Simulation summary

K2AuAl3Te6 [C2/c]
functional: r2SCAN
bulk elastic modulus: 25 GPa

Gd2NpO6 [Immm]
functional: r2SCAN+U
modulus of rigidity (G): 70 GPa
Young's modulus of elasticity: 185 GPa

CoNiPt [Cmcm]
functional: phonons alone in PBEsol, with the spins held in order, at 300 K
ρph(300 K): 3.70 μΩ·cm
electron mean free path due to electron-phonon scattering at room temperature: 54.9 nm

Pt2TiO6 [P4_2/mnm], temperature: 300
functional: r2SCAN+U
lattice thermal conductivity along the c axis at room temperature (BTE, r2SCAN+U): 36.34 W m-1 K-1

Ag2AuTaTe4 [P-42m]
functional: r2SCAN+rVV10
net magnetization: 0.00 μ_B/atom

NbOF [P6_3mc]
functional: HSE06
theoretical direct band gap: 1.91 eV
theoretical band gap with SOC: 1.86 eV

Zr8Tc [R32], (11-23) facet
functional: r2SCAN
remark: perhaps lowered by a distortion
γ_surf: 1.49 J m⁻²

MgAs4 [P4_12_12], temperature: 300
functional: Boltzmann equation in r2SCAN+rVV10
lattice thermal conductivity (κxx + κyy + κzz)/3 at room temperature (r2SCAN, BTE): 3.41 W m-1 K-1
r2SCAN BTE phonon thermal conductivity κph in the direction of poorest heat conduction at room temperature: 2.84 W m-1 K-1
lattice thermal conductivity anisotropy ratio κ_max/κ_min at room temperature (BTE, r2SCAN): 1.30
mean relative phonon linewidth at room temperature (BTE, r2SCAN): 1.20 %
coherence fraction κC/(κP + κC) at room temperature from r2SCAN BTE calculations: 4.13 %

CsLu(O2)2 [I4_1/a]
functional: r2SCANh
theoretical direct band gap: 4.80 eV
D_calc: 5.66 g/cm3
formation energy with respect to competing phases: 180 meV atom⁻¹

CaNiGe2 [Cmcm]
functional: r2SCAN
net magnetization: 0.00 μ_B/atom

MgSb [Pbca]
functional: r2SCAN+rVV10
theoretical VBM–CBM gap: 1.15 eV

CdAs4 [P41212]
functional: r2SCAN+rVV10
D_calc: 5.67 g/cm3
formation energy with respect to competing phases: -1 meV atom⁻¹
atomisation energy per atom: 2.79 eV/atom